Calculated properties

Crystal; Space group; Case; Method; Remark; Result
AlLuSi; Cmcm; -; PBEsol; not checked against measurements; "ρ₀λ product along a (constant mean free path approximation) 12.5 ×10⁻¹⁶ Ω m²; ρ₀λ product along b (constant mean free path approximation) 28.4 ×10⁻¹⁶ Ω m²; (ρ₀λ)_c, constant mean free path 20.4 ×10⁻¹⁶ Ω m²; direction-averaged ρ₀λ product (constant mean free path approximation) 18.3 ×10⁻¹⁶ Ω m²"
InPd2; Pnma; -; r2SCAN + spin-orbit coupling; not checked against measurements; "ρ₀λ product along a (constant mean free path approximation) 22.9 ×10⁻¹⁶ Ω m²; ρ₀λ product along b (constant mean free path approximation) 11.3 ×10⁻¹⁶ Ω m²; (ρ₀λ)_c, constant mean free path 10.2 ×10⁻¹⁶ Ω m²; direction-averaged ρ₀λ product (constant mean free path approximation) 13.0 ×10⁻¹⁶ Ω m²"
GeHfOs; P-62m; -; RPBE; "not checked against measurements; the phonons aren't converged; the lattice has imaginary phonons at 295 K in one or more functionals"; "ρ₀λ product along a (constant mean free path approximation) 40.2 ×10⁻¹⁶ Ω m²; (ρ₀λ)_c, constant mean free path 7.54 ×10⁻¹⁶ Ω m²; direction-averaged ρ₀λ product (constant mean free path approximation) 16.4 ×10⁻¹⁶ Ω m²"
B4Ta3; Immm; -; r2SCAN + spin-orbit coupling; not checked against measurements; "ρ₀λ product along a (constant mean free path approximation) 9.51 ×10⁻¹⁶ Ω m²; ρ₀λ product along b (constant mean free path approximation) 11.5 ×10⁻¹⁶ Ω m²; (ρ₀λ)_c, constant mean free path 13.4 ×10⁻¹⁶ Ω m²; direction-averaged ρ₀λ product (constant mean free path approximation) 11.3 ×10⁻¹⁶ Ω m²"
S3Ta; C2/m; r2SCAN structure, axes b < c < a; r2SCAN + spin-orbit coupling; without dispersion, so weakly bound layers or chains may lie too far apart; ρ×λ figure of merit (constant mean free path, from the isotropic average of the conductivity tensor) 69.3 ×10⁻¹⁶ Ω m²